Compound; Space group; Functional; Result
VOSe; P3m1; r2SCAN+rVV10; "single-layer total magnetization 1.16 μB per formula unit; monolayer thickness between outermost atomic centers 2.48 Å; layer strain upon isolation from the bulk -0.2 %; basal spacing of the crystal 5.47 Å; distance of closest approach between atoms of different layers 3.50 Å"
NiVSe₄; P2/m, monoclinic; r2SCAN+rVV10; "single-layer total magnetization 1.34 μB per formula unit; monolayer thickness between outermost atomic centers 2.93 Å; basal spacing of the crystal 5.93 Å; distance of closest approach between atoms of different layers 3.62 Å"
Pa3IBr7; P3m1; r2SCAN+rVV10; "single-layer total magnetization 5 μB per formula unit; monolayer thickness between outermost atomic centers 4.32 Å; layer strain upon isolation from the bulk 0.0 %; basal spacing of the crystal 7.02 Å; distance of closest approach between atoms of different layers 3.84 Å"
MoOF; P3m1, trigonal; r2SCAN+U+rVV10; "single-layer total magnetization 3 μB per formula unit; monolayer thickness between outermost atomic centers 1.87 Å; layer strain upon isolation from the bulk -0.5 %; basal spacing of the crystal 3.98 Å; distance of closest approach between atoms of different layers 2.89 Å"